Computed values

Crystal & Symmetry & Theory & Result \\
\hline
hexagonal Sc$_3$Ir$_3$Ge$_2$Si & P$\bar{6}$2m & DFT (r2SCAN) & mean Bader basin volume (Sc) 10.2 Å³; mean Bader basin volume (Ir) 21.8 Å³; mean Bader basin volume (Ge) 18.9 Å³; mean Bader basin volume (Si) 10.7 Å³ \\
monoclinic TlAg$_2$ReBr$_8$ & P2/m & r2SCAN+rVV10 & volume 28.4 Å³/atom \\